{"formula": "KHoS2", "sg": "R-3m", "xc": "SOGGA", "remark": "not the ground state", "net magnetic moment [μB/atom]": 1.00}
{"formula": "FeY6Te2", "sg": "#189", "case": "chlorine incorporated on the tellurium sublattice (ClTe), on 1 of 6 sublattice sites", "xc": "HSE06 hybrid DFT", "density of states within about 0.4 eV of the Fermi level [states/eV per atom]": 0.684, "spin polarisation near the Fermi level [%]": 12.82, "net spin moment of the cell [μB]": 6.192, "largest spin moment on one atom [μB]": 3.016}
{"formula": "Pt3Rh8", "sg": "#12", "xc": "rSCAN", "density of states within about 0.4 eV of the Fermi level [states/eV per atom]": 1.481}
{"formula": "InNi5Te", "sg": "#123", "case": "neutral hydrogen interstitial defect (H_{i}), supercell size: 28 atoms", "xc": "GGA-PBEsol", "density of states within about 0.4 eV of the Fermi level [states/eV per atom]": 0.611}
{"formula": "V2CoNi2Si4", "sg": "I4mm", "xc": "GGA-PBEsol", "volume [Å³/atom]": 13.1}
{"formula": "La3Zn2Sn2", "sg": "Immm", "case": "neutral Sn interstitial, 35-atom cell", "xc": "GGA-PBEsol", "remark": "doubtful: a label or description may not fit the structure that was computed", "density of states within about 0.4 eV of the Fermi level [states/eV per atom]": 0.766}
{"formula": "SnHfLi4Na4O8", "sg": "#2", "xc": "HSE06 hybrid DFT", "median energy of the optical transitions [eV]": 10.48}
{"formula": "AlTa5Si2", "sg": "#140", "case": "neutral hydrogen interstitial defect (H_{i}), supercell size: 32 atoms", "xc": "r²SCAN+rVV10", "density of states within about 0.4 eV of the Fermi level [states/eV per atom]": 0.257}
{"formula": "NiRhScSi3", "sg": "#12", "case": "gallium incorporated on the silicon sublattice (GaSi) (3-fold site), on 1 of 24 sublattice sites", "xc": "r2SCAN meta-GGA", "lattice constant a [Å]": 5.525, "lattice constant b [Å]": 5.526, "lattice constant c [Å]": 12.04, "mean distance from the doped site to its 3 nearest neighbours [Å]": 2.355, "change in volume per atom [%]": 0.413}
{"formula": "La4AsTe3", "sg": "R-3m", "xc": "GGA-PBEsol", "elastic constant C33 [GPa]": 82.95, "elastic constant C44 [GPa]": 54.11, "Poisson's ratio (Hill average)": 0.296, "longitudinal speed of sound in a polycrystal [km/s]": 3.951, "transverse speed of sound in a polycrystal [km/s]": 2.127, "elastic Debye temperature [K]": 223.7}
{"formula": "Ta4HfSi3(101)", "sg": "#140", "case": "11.3 Å thick layer", "xc": "HSE06 hybrid DFT", "calculated band gap [eV]": 0.00}
{"formula": "Nb2TaCaO8", "sg": "#8", "xc": "r2SCAN meta-GGA", "density [g/cm³]": 5.141, "mean distance to the nearest neighbour [Å]": 1.942, "lattice constant a [Å]": 13.18, "lattice constant b [Å]": 3.904, "lattice constant c [Å]": 6.963, "β of the conventional cell [°]": 105.4}
{"formula": "AuRu2La5", "sg": "#69", "case": "neutral vacancy on the ruthenium sublattice (VRu), 32-atom cell, μ_i = μ_i(pure element)", "xc": "PET-OMat-S (machine-learned potential)", "formation energy [eV]": 1.04}
{"formula": "Al4Cu3Mn", "sg": "#123", "xc": "r2SCAN meta-GGA", "lattice constant a [Å]": 2.863, "lattice constant c [Å]": 12.76}
{"formula": "ordered MgIn0.5Al1.5O4", "sg": "#12", "case": "neutral vacancy on the aluminum sublattice (VAl) (6-fold site), 28-atom cell, μ_i = μ_i(pure element)", "xc": "PET-OMat-S (machine-learned potential)", "formation energy [eV]": 11.26}
{"formula": "Y2Pd6B", "sg": "R-3m", "case": "(0001) surface, 9.3 Å film", "xc": "HSE12s", "density of states within about 0.2 eV of the Fermi level [states/eV per atom]": 0.402}
{"formula": "Pd3Tl2Se2", "sg": "R-3m", "case": "Te substituting for Se, 1 in 8", "xc": "LAK", "remark": "doubtful: it includes the strain energy of another functional's geometry", "substitution energy [eV]": 0.24}
{"formula": "PdRh8", "sg": "#139", "xc": "GGA-PBEsol", "lowest optical phonon at the zone centre (negative if imaginary) [cm⁻¹]": 146.7}
{"formula": "ordered Mg2Sn0.5Si0.5O4", "sg": "#156", "case": "neutral vacancy on the oxygen sublattice (VO) (site 3 of 4), 42-atom cell, μ_i = μ_i(pure element)", "xc": "HSE06 hybrid DFT", "formation energy [eV]": 6.35}
{"formula": "NaIBr3", "sg": "#2", "xc": "WC", "remark": "doubtful", "mean electron effective mass [m_e]": 1.74}
{"formula": "B20 RuGe", "case": "chromium incorporated on the ruthenium sublattice (CrRu), on 1 of 16 sublattice sites", "xc": "TASK", "remark": "doubtful: the moment doesn't fit the electron count, so bands are partly filled on this k-mesh", "net spin moment of the cell [μB]": 3.403, "largest spin moment on one atom [μB]": 3.535}
{"formula": "Sr2Al3", "sg": "Cmcm", "xc": "AM05", "remark": "doubtful: it includes the strain energy of another functional's geometry", "formation energy [eV/atom]": -0.12}
{"formula": "ZnRh9W2", "sg": "#123", "case": "lithium incorporated on the zinc sublattice (LiZn), on 1 of 4 sublattice sites", "xc": "GGA-PBEsol", "substitution energy [eV]": 0.58}
{"formula": "NbRu5Al4", "sg": "P4/mmm", "case": "(110) surface, 4.3 Å film", "xc": "r2SCAN meta-GGA", "work function [eV]": 4.70}